We ran HSE on the (010) surface of TlCdSb (Pnma) (4.9 Å film) and found that its VBM depth below vacuum is 4.1 eV.
We ran TASK on the (010) surface of Cd4HgSeTe4 (Imm2) (11.4 Å film) and found that its VBM depth below vacuum is 5.5 eV.
We ran r2SCAN+D3(BJ)-ATM on the monoclinic LaBiO4 (001) surface (#15) (film 8.3 angstroms in thickness) and found that its VBM depth below vacuum is 5.9 eV.
When the (100) surface of KGeNO (Pca21) (8.6 Å film) is calculated with DFT-LDA, the VBM depth below vacuum is 4.8 eV.
When the monoclinic HfO2 (100) surface (#14) (film 15.1 angstroms in thickness) is calculated with DFT-LDA, the VBM depth below vacuum is 7.6 eV.
We ran HISS on the tetragonal Tl2PtCl4Br2 (101) surface (#139) (film 22.8 angstroms in thickness) and found that its VBM depth below vacuum is 7.8 eV.
We ran HSE on the monoclinic Ba2GeNAs (010) surface (#11) (film 8.4 angstroms in thickness) and found that its VBM depth below vacuum is 3.1 eV.
When the (11-20) surface of Pb2CdSnSe4 (R3m) (8.4 Å film) is calculated with HSE12, the VBM depth below vacuum is 5.2 eV.
When the monoclinic ScBiO3 (010) surface (#14) (film 11.1 angstroms in thickness) is calculated with r²SCAN, the VBM depth below vacuum is 5.8 eV.
We ran HISS on a sheet of HgPtCl6 (C2/m) (2 layers) and found that its VBM depth below vacuum is 8.3 eV.
We ran HSE on the half-Heusler ScNiSb (110) surface (film 12.8 angstroms in thickness) and found that its VBM depth below vacuum is 3.9 eV.
We ran r²SCAN on a sheet of H2Cd2O3 and found that its VBM depth below vacuum is 4.0 eV.
When a sheet of trigonal Ca2In2S5 (#164) (2-layer stack) is calculated with rSCAN, the VBM depth below vacuum is 5.9 eV.
We ran rMS-RPBEl on the rhombohedral LaTlSSe (11-20) surface (#160) (film 10.7 angstroms in thickness) and found that its VBM depth below vacuum is 4.1 eV.
We ran GGA-PBEsol on the orthorhombic YInO3 (100) surface (#62) (film 5.8 angstroms in thickness) and found that its VBM depth below vacuum is 5.7 eV.
We ran GGA-PBEsol on the tetragonal GaP (001) surface (#136) (film 7.7 angstroms in thickness) and found that its VBM depth below vacuum is 5.5 eV. In the lab, GaP (F-43m) shows an ionisation energy of 5.86 eV.
When the wurtzite CuH (11-20) surface (film 8.5 angstroms in thickness) is calculated with DFT-LDA, the VBM depth below vacuum is 4.8 eV.
We ran HSE on the monoclinic Na2CN2 (010) surface (#12) (film 14.8 angstroms in thickness) and found that its VBM depth below vacuum is 5.0 eV.
We ran HSE on the tetragonal PbO2 (100) surface (#87) (film 11.2 angstroms in thickness) and found that its VBM depth below vacuum is 8.2 eV.
When the orthorhombic CdHg4S2Se3 (010) surface (#44) (film 8.5 angstroms in thickness) is calculated with SOGGA, the VBM depth below vacuum is 5.4 eV.
When the tetragonal Cd4SSe2Te (100) surface (#121) (film 9.2 angstroms in thickness) is calculated with HISS (remark: doubtful: the cell's symmetry or starting geometry may have kept it from a lower structure), the VBM depth below vacuum is 5.1 eV.
When the (10-11) surface of SrO (P63/mmc) (6.0 Å film) is calculated with GGA-PBEsol, the VBM depth below vacuum is 4.5 eV.
We ran HSE on the (001) surface of SbVO4 (P21/c) (7.7 Å film) (remark: not the ground state) and found that its VBM depth below vacuum is 5.8 eV.
When a sheet of rhombohedral CdCl2 (#166) (3-layer stack) is calculated with PBEsol+D3(BJ), the VBM depth below vacuum is 8.1 eV.